Computed values

With r²SCAN, we obtain for La2Mo2O9 (P1) an ε_inf of 4.28, an ionic dielectric constant ε_ion of 16.3, a RI of 2.07, a n_max − n_min of 0.097, a reflectivity below the band gap of 0.121 and an optical polarizability of 23.4 Å³ per formula unit.
With r²SCAN, we obtain for CaBeB2O5 (P21/c) an ε_inf of 2.92, an ionic dielectric constant ε_ion of 6.50, a RI of 1.71, a n_max − n_min of 0.029, a reflectivity below the band gap of 0.068 and an optical polarizability of 7.61 Å³ per formula unit.
Calculations on MnNbMoO6 (P42nm) with HSE yield an ε_inf of 6.64, a RI of 2.58, a n_max − n_min of 0.133, a reflectivity below the band gap of 0.194 and an optical polarizability of 16.2 Å³ per formula unit.
With HSE, we obtain for Sr3GaP3 (Cmce) an ε_inf of 7.30, a RI of 2.70, a n_max − n_min of 0.115, a reflectivity below the band gap of 0.211 and an optical polarizability of 29.9 Å³ per formula unit.
Calculations on cubic Tm2O3 with HSE yield an ε_inf of 3.53, a RI of 1.88, a n_max − n_min of 0.000, a reflectivity below the band gap of 0.093 and an optical polarizability of 7.64 Å³ per formula unit. As measured, Tm2O3 (Ia-3) has a refractive index of 1.951 (C, at 589 nm).
With r²SCAN, we obtain for Y2TiMoO8 (I-4) an ε_inf of 4.61, an ionic dielectric constant ε_ion of 12.5, a RI of 2.15, a n_max − n_min of 0.071, a reflectivity below the band gap of 0.133 and an optical polarizability of 19.0 Å³ per formula unit.
Calculations on Sr2BiGaS5 (Cmc21) with HSE yield an ε_inf of 6.10, a RI of 2.47, a n_max − n_min of 0.216, a reflectivity below the band gap of 0.179 and an optical polarizability of 32.7 Å³ per formula unit.
Calculations on MgAl4S7 (Pmn21) with r²SCAN yield an ε_inf of 4.09, an ionic dielectric constant ε_ion of 3.79, a RI of 2.02, a n_max − n_min of 0.066, a reflectivity below the band gap of 0.114 and an optical polarizability of 34.6 Å³ per formula unit.
With r2SCAN+rVV10 and HSE06, we obtain for 2H-LaBr2 an ε_inf of 5.94, an ionic dielectric constant ε_ion of 1.96, a RI of 2.44, a n_max − n_min of 0.773, a reflectivity below the band gap of 0.175 and an optical polarizability of 14.9 Å³ per formula unit.
With HSE, we obtain for CaPbO3 (Pnma) an ε_inf of 4.93, a RI of 2.22, a n_max − n_min of 0.036, a reflectivity below the band gap of 0.144 and an optical polarizability of 9.26 Å³ per formula unit.
With r2SCAN+U and HSE06, we obtain for Ag2MnF6 (P42/mnm) (remark: has imaginary modes) an ε_inf of 3.21, an ionic dielectric constant ε_ion of 2.81, a RI of 1.79, a n_max − n_min of 0.059, a reflectivity below the band gap of 0.080 and an optical polarizability of 13.3 Å³ per formula unit.
With r²SCAN, we obtain for PrB2O4Cl (P-1) an ε_inf of 3.25, an ionic dielectric constant ε_ion of 6.07, a RI of 1.80, a n_max − n_min of 0.055, a reflectivity below the band gap of 0.082 and an optical polarizability of 10.9 Å³ per formula unit.
Calculations on LiAlAs2O7 (C2) with r²SCAN yield an ε_inf of 3.08, an ionic dielectric constant ε_ion of 7.17, a RI of 1.75, a n_max − n_min of 0.024, a reflectivity below the band gap of 0.075 and an optical polarizability of 11.6 Å³ per formula unit.
Calculations on MgTiIrGa (F-43m) with HSE yield an ε_inf of 17.7, a RI of 4.21, a n_max − n_min of 0.000, a reflectivity below the band gap of 0.379 and an optical polarizability of 12.1 Å³ per formula unit.
With r²SCAN, we obtain for SrO2 (C2/c) an ε_inf of 3.11, an ionic dielectric constant ε_ion of 6.05, a RI of 1.76, a n_max − n_min of 0.120, a reflectivity below the band gap of 0.076 and an optical polarizability of 4.32 Å³ per formula unit.
With r2SCAN+U and HSE06, we obtain for olivine-type CaMnSiO4 an ε_inf of 2.92, an ionic dielectric constant ε_ion of 5.43, a RI of 1.71, a n_max − n_min of 0.047, a reflectivity below the band gap of 0.069 and an optical polarizability of 8.35 Å³ per formula unit. Experimentally, CaMnSiO4 (Pnma) has a refractive index of 1.736 (glaucochroite, at 589 nm, greatest principal value) and a size of the birefringence of 0.055 (glaucochroite, olivine type, single crystal, at 589 nm, slag crystals, slightly off-stoichiometric with minor Mg, polarizing microscope).
Calculations on K2MnP2S6 (P21/c) with HSE yield an ε_inf of 4.04, a RI of 2.01, a n_max − n_min of 0.251, a reflectivity below the band gap of 0.113 and an optical polarizability of 31.9 Å³ per formula unit.
Calculations on Cu3Mg2SbO6 (R-3c) with HSE yield an ε_inf of 4.26, a RI of 2.06, a n_max − n_min of 0.159, a reflectivity below the band gap of 0.120 and an optical polarizability of 17.7 Å³ per formula unit.
Calculations on Sr2MnZrO6 (Fm-3m) with PBEsol+U (remark: has imaginary modes) yield an ε_inf of 5.90, a RI of 2.43, a n_max − n_min of 0.000, a reflectivity below the band gap of 0.174, an optical polarizability of 18.2 Å³ per formula unit and a highest polar longitudinal optical phonon frequency of 769 cm-1.
Calculations on Be3(PO4)2·2H2O (C2/c) with r²SCAN yield an ε_inf of 2.43, an ionic dielectric constant ε_ion of 3.15, a RI of 1.56, a n_max − n_min of 0.014, a reflectivity below the band gap of 0.048 and an optical polarizability of 13.4 Å³ per formula unit.
With HSE, we obtain for BaCu2GeS4 (P3121) an ε_inf of 6.04, a RI of 2.46, a n_max − n_min of 0.006, a reflectivity below the band gap of 0.178 and an optical polarizability of 25.9 Å³ per formula unit.
With r²SCAN, we obtain for CaSeO4 (Cmce) an ε_inf of 2.84, an ionic dielectric constant ε_ion of 4.45, a RI of 1.68, a n_max − n_min of 0.079, a reflectivity below the band gap of 0.065 and an optical polarizability of 7.51 Å³ per formula unit.
Calculations on Na2Cu2Si4O11·2H2O (P-1) with HSE yield an ε_inf of 2.57, a RI of 1.60, a n_max − n_min of 0.055, a reflectivity below the band gap of 0.054 and an optical polarizability of 22.3 Å³ per formula unit.
Calculations on SrCrIrO6 (P312) with HSE yield an ε_inf of 6.40, a RI of 2.53, a n_max − n_min of 0.906, a reflectivity below the band gap of 0.188 and an optical polarizability of 18.5 Å³ per formula unit.
With r²SCAN, we obtain for Li2Si2O5 (Pbcn) an ε_inf of 2.45, an ionic dielectric constant ε_ion of 2.73, a RI of 1.57, a n_max − n_min of 0.021, a reflectivity below the band gap of 0.049 and an optical polarizability of 7.71 Å³ per formula unit. Experiment gives Li2Si2O5 (phase not stated) a refractive index of 1.55.
With r²SCAN, we obtain for Li2CuSb (F-43m) an ε_inf of 14.7, an ionic dielectric constant ε_ion of 7.46, a RI of 3.83, a n_max − n_min of 0.000, a reflectivity below the band gap of 0.343 and an optical polarizability of 12.2 Å³ per formula unit.
Calculations on KPt2Se3 (R-3m) with r2SCAN and r2SCAN+rVV10 yield an ε_inf of 9.10, an ionic dielectric constant ε_ion of 2.03, a RI of 3.02, a n_max − n_min of 1.183, a reflectivity below the band gap of 0.252 and an optical polarizability of 26.0 Å³ per formula unit.
With HSE, we obtain for Ba4AgF10 (R-3m) an ε_inf of 2.42, a RI of 1.56, a n_max − n_min of 0.000, a reflectivity below the band gap of 0.047 and an optical polarizability of 21.2 Å³ per formula unit.
With HSE, we obtain for Ag2BeSiSe4 (I-4) an ε_inf of 6.46, a RI of 2.54, a n_max − n_min of 0.079, a reflectivity below the band gap of 0.189 and an optical polarizability of 27.5 Å³ per formula unit.
With r2SCAN and HSE06, we obtain for GdMoO4Br (P-1) an ε_inf of 3.64, an ionic dielectric constant ε_ion of 6.79, a RI of 1.91, a n_max − n_min of 0.119, a reflectivity below the band gap of 0.097 and an optical polarizability of 14.1 Å³ per formula unit.
With PBEsol+U, we obtain for Ca2CuO2F2 (I4/mmm) an ε_inf of 5.32, an ionic dielectric constant ε_ion of 7.50, a RI of 2.31, a n_max − n_min of 0.830, a reflectivity below the band gap of 0.156 and an optical polarizability of 12.2 Å³ per formula unit.
With HSE, we obtain for monazite-type LaVO4 an ε_inf of 3.97, a RI of 1.99, a n_max − n_min of 0.130, a reflectivity below the band gap of 0.110 and an optical polarizability of 9.92 Å³ per formula unit.